Computed values

formula	system	functional	remark	switching barrier [meV per formula unit]
wurtzite-type AlN with lanthanum substituted on 16.7% of the cation sites	(0001) film at -2% biaxial strain, one quasi-random Al40La8N48 cell, lowest unconstrained path found for polarization reversal in 48 formula units	HSE06 on r2SCAN+rVV10 geometries	not checked against measurements	39.5
wurtzite GaN with 2.08% Be on the cation sublattice and 2.08% O on the anion sublattice	stress-free, one quasi-random Ga47BeN47O cell, lowest unconstrained path found for polarization reversal in 48 formula units	HSE06 on r2SCAN+rVV10 geometries	not checked against measurements	110.1